| Compound | System | Method | Remark | Result |
|---|---|---|---|---|
| amorphous InGaZnO_x (In/Ga/Zn molar ratio 5/1/6) | O atom (bonded to 2 In and 2 Zn; 2.82 Å from the defect) at interstitial H (charge -1; as H on metal; nearest metals Zn at 1.7 Å, In at 2.0 Å, In at 2.8 Å, In at 3.0 Å and Zn at 3.1 Å) | r²SCAN | not checked against measurements; a learned potential made the glass; usually not the lowest form at this charge; without the cell's charged background, about 0.2 eV higher per unit of positive charge; with the core hole its sign may differ | initial-state O 1s binding-energy shift (relative to its element's mean in the defect-free film) 0.24 eV; initial-state O 1s binding-energy shift (relative to the same atom without the defect) -0.04 eV |
| the reaction CHOH* → CH* + OH* on Al-terminated Al3Ta(110) | - | rev-vdW-DF2 | - | C-O distance in the transition state (breaking bond) 1.82 Å; magnitude of the transition state's imaginary frequency (rigid slab) 295 cm-1; net Bader charge on the adsorbate in the transition state -1.68 e; zero-point correction to the forward barrier -0.04 eV |
| Br atom transfer from adsorbed SiBrCl₂ to the Si-terminated C54-TiSi₂(111) surface, leaving SiCl₂* | - | harmonic transition-state theory on r2SCAN+rVV10//rev-vdW-DF2 | the same calculation in rev-vdW-DF2 missed its lab check on barriers | log10 of the forward rate constant in s⁻¹ (200 °C) 11.2; log10 of the forward rate constant in s⁻¹ (300 °C) 11.4; log10 of the forward rate constant in s⁻¹ (400 °C) 11.6; log10 of the backward rate constant in s⁻¹ (300 °C, per site at unit coverages) 10.5 |
| (302) boundary between rutile TiO₂ grains tilted symmetrically about [010] | - | r²SCAN | may depend on the cell's size; a lower structure may exist; the boundary is a wide layer | shortest O-O distance 2.41 Å; shortest O-Ti distance 1.76 Å; shortest Ti-Ti distance 2.88 Å |
| a-InGaZnO₄ at a low density of 4.75 g/cm³ | O atom (of a hydroxyl; neighbours Zn at 2.00 Å (which has 4 O), Ga at 2.17 Å (5 O), In at 2.17 Å (5 O); H at 0.977 Å; 0.98 Å from the defect) at interstitial H (charge -1; as a hydroxyl; nearest metals Zn at 2.3 Å, In at 2.6 Å, In at 2.7 Å, In at 2.8 Å and Ga at 2.9 Å) | r2SCAN ΔSCF | a learned potential made the glass; metals trap two of the electrons, and in HSE06 such forms are almost never as stable as charge +1; includes a lasting rearrangement of the glass; without the cell's charged background, about 0.2 eV higher per unit of positive charge | core-level O 1s binding-energy shift (relative to its element's mean in the defect-free film) 1.29 eV |
| an extra Cl atom in amorphous Ti37Al27C36 | in one cell, at the highest saddle of the easiest endless path, with nearby atoms Al 2.22, Al 2.26, Ti 2.35, Al 2.54 Å away, without zero-point energy | RPBE on rescaled r2SCAN geometries | not checked against measurements; for H in metallic glasses such barriers are mostly above the measured ones; a learned potential made the glass | activation energy of permeation (per atom, from Cl2 gas) 2.24 eV |
| amorphous InGaZnO_x (In/Ga/Zn molar ratio 5/1/3) | O atom (bonded to 2 In and 1 Ga; 3.20 Å from the defect) at interstitial H (charge +1; as a hydroxyl; nearest metals Ga at 2.4 Å, Zn at 2.5 Å, Zn at 2.6 Å, Zn at 3.1 Å and Ga at 3.2 Å) | r²SCAN | such values missed their lab check; a learned potential made the glass; includes a lasting rearrangement of the glass | quadrupole coupling C_Q of ¹⁷O 4.68 MHz; field-gradient asymmetry η 0.15 |
| elementary step HCHO* + * → HCO* + H* on Ru(101̄5) | - | harmonic transition-state theory on optB88-vdW//rev-vdW-DF2 | the same calculation in rev-vdW-DF2 missed its lab check on barriers | log10 of the forward rate constant in s⁻¹ (200 °C) 11.3; log10 of the forward rate constant in s⁻¹ (300 °C) 11.6; log10 of the forward rate constant in s⁻¹ (400 °C) 11.9; log10 of the backward rate constant in s⁻¹ (300 °C, per site at unit coverages) 7.4; log10 of the reaction probability per collision from the gas (300 °C) 0.0 |
| germanium vacancy (V_Ge) near the interface of SiO₂ with (001)-oriented Si₀.₇₅Ge₀.₂₅ biaxially strained to match silicon | distance into Si₀.₇₅Ge₀.₂₅ from interface 1: 6.3 Å, first coordination shell of 1 Ge and 3 Si | HISS | one site in one model; a nearby site is lower; a lower state of another sort isn't counted; not converged with the cell's size; the same calculation in HSE06 missed its lab check | effective correlation energy U (charge -1) 0.62 eV |
| formation of NbF₅(g) from 1/4 Nb₄F₂₀(s) | molecular solid crystallizing in C2/m, primitive cell containing 1 formula unit | PBE0-D4//rev-vdW-DF2 | the same calculation in rev-vdW-DF2 missed its lab check on differences between like compounds | static sublimation energy (no vibrations) 81.1 kJ/mol; sublimation enthalpy at 298 K 76.5 kJ/mol |
| all-amorphous HfO₂-on-InGaZnO₄ stack | O atom (bonded to 3 Hf at 2.09 to 2.22 Å and 1 Zn at 2.17 Å; 1.5 Å into the amorphous HfO2 from the interface) in a stack | HSE | one small model of the interface | intrinsic-atomic-orbital (IAO) charge of O (ground state) -0.89 e |
| Be and Ti co-doped wurtzite AlN (16.7% and 16.7% of cation sites, respectively) | zero stress, one Al₃₂Be₈Ti₈N₄₈ special quasirandom structure (SQS) | DFT-LDA | the same calculation in r2SCAN+rVV10 missed its lab check | optical permittivity perpendicular to c 5.49; optical permittivity along c 5.91 |
| dissociation step *HCOOH → *HCO + *OH on Cl/Rh(111) with 6.0 Cl atoms per nm² already on the surface | surface cell area 1.01 nm² | rev-vdW-DF2 | the barrier may be too high, as the path starts above the reactants' lowest state | C-O distance in the transition state (breaking bond) 2.10 Å; magnitude of the transition state's imaginary frequency (rigid slab) 188 cm-1; net Bader charge on the adsorbate in the transition state -0.50 e; zero-point correction to the forward barrier -0.08 eV |
| initial adduct of MoCl₅ with SiH₃NHSiH₃ in their gas-phase reaction to form Mo(N(SiH₃)₂)Cl₄ and HCl | doublet; second reactant: a molecular model of an imide bridge; surface modeled: silicon nitride | PBE0-D3(BJ)//ωB97X-D3(BJ) | not checked against measurements | enthalpy at 298 K relative to the separated reactants -64.8 kJ/mol |
| Mo(NH₂)F₆ adsorbed on the Mo/N-terminated (001) surface of β-Mo₂N | - | rev-vdW-DF2 | - | net Bader charge on the adsorbate -1.60 e; work function change on adsorption (one adsorbate per 1.08 nm²) 1.59 eV; highest harmonic wavenumber of the adsorbate 3406 cm-1 |
| Mg and Hf co-doped wurtzite GaN (8.33% and 8.33% of cation sites, respectively) | (0001) thin film under -2% biaxial strain, one quasirandom Ga₄₀Mg₄Hf₄N₄₈ supercell, monodomain state | GGA-PBEsol | the same calculation in r2SCAN+rVV10 missed its lab check | piezoelectric constant d33,f of a clamped film (along its normal) 2.48 pm/V |